DFT results

Sn5GeSiC3 (Cm, No. 8) by LAK (remark: doubtful: it includes the strain energy of another functional's geometry) -> alloy formation enthalpy from the Imm2 parent compounds Sn5GeSi4 and Sn5GeC4 95.74 meV/atom